First-principles data

Q: What does r²SCAN+rVV10 give for the band of the umbrella of GeH3 bonded to Ge (one mode per cell) at the reacting site after the step GeH4(g) → GeH3* + H* (at two bonded surface atoms (bare Ge and bare Ge)) on otherwise H-saturated Si(110) surface (lateral cell size 1.3 nm²) (remark: not checked against measurements; the product may have lower forms)?
A: The infrared intensity I⊥ (per cell, field perpendicular to the surface plane) is 90 km/mol.

Q: What does rev-vdW-DF2 give for the band of the antisymmetric C-H stretch of CH2 bonded to C and Zn (one mode per cell) at the reacting site after the step O-SiMe3* + ZnEt2 → O-ZnEt* + SiMe3Et (earlier: SiMe3(NMe2) binds at O-H and loses NMe2 as HNMe2) on α-cristobalite SiO2(101) with 4.9 single silanols per nm² (1.6 nm² cell) (remark: not checked against measurements; the product may have lower forms)?
A: The infrared intensity I⊥ (per cell, field perpendicular to the surface plane) is 1.2 km/mol.

Task: estimate the DFT-PBEsol result for the band of the C-C stretch of CH bonded to two C, Mo and Pt (mixed with the bend of CH bonded to two C and three Mo; skeletal bend at CH bonded to two C and three Mo; the lower in wavenumber of 2 such; one mode per cell) at the reacting site after the step Pt(MeCp)Me3 → Pt(MeCp)Me2* + Me* on bare Mo(110) (1.1 nm² cell) (remark: not checked against measurements; other bonds also changed, which the equation doesn't show; the product may have lower forms).
Answer: infrared intensity I⊥ (per cell, field perpendicular to the surface plane) 0.3 km/mol

Q: What does r²SCAN+rVV10 give for the band of the Hf-O stretch of OH bonded to two Hf (the lower in wavenumber of 2 such; one mode per cell) at the reacting site after the step O-H* + HfBr4 → O-HfBr3* + HBr on hydroxylated monoclinic HfO2(-111), with 2.3 terminal OH and 2.3 bridging OH per nm² (1.3 nm² cell) (remark: not checked against measurements; the product may have lower forms; less sure, as it couples to atoms that were held)?
A: The infrared intensity I⊥ (per cell, field perpendicular to the surface plane) is 6.0 km/mol.

Task: estimate the DFT-PBEsol result for the band of the Pt-C stretch of CH3 bonded to Pt (mixed with the skeletal bend at C bonded to three C and Pt; skeletal bend at CH bonded to two C, Pt and Ru; one mode per cell) at the reacting site after the step Pt(MeCp)Me3 → C9H15Pt* + H* (Pt(MeCp)Me3 dissociates at a C-H bond of the ring's methyl) on bare Ru(0001) (1.0 nm² cell) (remark: not checked against measurements; the product may have lower forms).
Answer: infrared intensity I⊥ (per cell, field perpendicular to the surface plane) 0.9 km/mol

Q: What does rev-vdW-DF2 give for the band of the bend of CH bonded to two C and Ru (mixed with the C-C stretch of CH bonded to two C and Ru; the 3rd highest in wavenumber of 4 such; 3 modes per cell) at the reacting site after the step N-H* + Ru(EtCp)(dmpd) → N-Ru(EtCp)* + Hdmpd (dmpd = 2,4-dimethylpentadienyl) on β-phase Si3N4 (0001) surface with areal densities of 6.0 NH2/nm² and 6.0 NH/nm² (lateral cell size 1.5 nm²) (remark: not checked against measurements; the product may have lower forms)?
A: The infrared intensity I⊥ (per cell, field perpendicular to the surface plane) is 4.8 km/mol.

Task: estimate the rev-vdW-DF2 result for the band of the rock of CH3 bonded to N (the 3rd highest in wavenumber of 4 such; one mode per cell) at the reacting site after the step SiMe3(NMe2) → SiMe3* + NMe2* on Cu(100) (clean) (lateral cell size 1.0 nm²) (remark: not checked against measurements; the product may have lower forms).
Answer: infrared intensity I⊥ (per cell, field perpendicular to the surface plane) 0.0 km/mol

Task: estimate the rev-vdW-DF2 result for the band of the Ir-F stretch of F bonded to Ir (one mode per cell) at the reacting site after the step MoF6 → MoF5* + F* on Ir(111) (clean) (lateral cell size 1.0 nm²) (remark: not checked against measurements; the product may have lower forms).
Answer: infrared intensity I⊥ (per cell, field perpendicular to the surface plane) 7.4 km/mol

Q: What does DFT-PBEsol give for the band of the bend of OH bonded to Al and In (mixed with the bend of OH bonded to two Zn; the lower in wavenumber of 2 such; one mode per cell) at the reacting site before the step O-AlCl2* + H2O → O-AlCl(OH)* + HCl (earlier: AlCl3 monomer binds at O-H and loses Cl as HCl) on amorphous InGaZnO4 with 6.9 OH/nm² (lateral cell size 1.2 nm²) (remark: not checked against measurements; one small patch, and a learned potential made the glass)?
A: The infrared intensity I⊥ (per cell, field perpendicular to the surface plane) is 48 km/mol.

Q: What does DFT-PBEsol give for the band of the torsion of NH2 bonded to Ga (mixed with the Ga-N stretch of NH2 bonded to Ga; the 2nd highest in wavenumber of 4 such; one mode per cell) on GaN(0001), with NH2 on three in four of the top Ga atoms and NH3 on the rest (1.0 nm² cell) (remark: not checked against measurements; the slab has an unscreened polarization field; rough, from few k-points)?
A: The infrared band strength per cell, summed over the two in-plane axes is 0.1 km/mol.

Task: estimate the r²SCAN+rVV10 result for the band of the O-H stretch of hydrogen-bonded OH bonded to two Al (the lower in wavenumber of 2 such; one mode per cell) at the reacting site after the step O-H* + O-HfCl3* → (O)2HfCl2* + HCl (earlier: HfCl4 binds at O-H and loses Cl as HCl) on hydroxylated (0001) surface of α-Al2O3 at a bridging OH coverage of 15.3 nm⁻² (lateral cell size 1.4 nm²) (remark: not checked against measurements; the product may have lower forms).
Answer: infrared intensity I⊥ (per cell, field perpendicular to the surface plane) 96 km/mol